1. Ba1 I1 S1 in Immm: rVV10 electron effective mass 0.75 electron masses
2. Cd5 Hg3 Se4 Te4 in R3m: BEEF-vdW (remark: doubtful: it includes the strain energy of another functional's geometry) formation energy -0.30 eV per atom
3. Al1 In1 P1 Sb1 in P222₁: HSE06 calculated band gap 0.95 eV
4. F6 Pb1 Pt1 in R3̄, in the NiPbF₆ lattice: PBEsol lowest optical phonon at the zone centre (negative if imaginary) 80.75 cm⁻¹
5. TaNbAl6 in P4/mmm, on the lattice of TaNbW6: WC+SOC density of states within about 0.2 eV of the Fermi level 1.003 states/eV per atom
6. Co1 Cu2 Ir1 S4 in Pm: r2SCAN volume 17.2 Å³ per atom
7. Al1 Ga3 In4 P8 in P4̄m2: PBEsol (remark: doubtful) static dielectric constant 13.3
8. barium hexafluorosilicate (BaSiF₆) in R3̄m: PBEsol elastic constant C33 133.1 GPa, elastic constant C44 19.57 GPa, Poisson's ratio (Hill average) 0.303, longitudinal speed of sound in a polycrystal 4.667 km/s, transverse speed of sound in a polycrystal 2.480 km/s, elastic Debye temperature 351.7 K
9. Au1 Cu4 in I4/mmm: r2SCAN+SOC density of states within about 0.2 eV of the Fermi level 0.300 states/eV per atom
10. Mg5CdTe2SSe3 in Pmm2: r2SCAN hole mass (harmonic mean over directions) 0.424 m_e
11. BaAg2SiSe2S2 in Fmm2: PBEsol volume 23.7 Å³ per atom
12. LiZrIrSi in F-43m: TM electron effective mass 0.46 electron masses